Al₂Se₂Te (No. 109), Bi(Se), 1/16 substitution / r2SCAN+D4 / calculated largest gap near EF: 1.834 eV / calculated E_LUMO − E_HOMO: 0.470 eV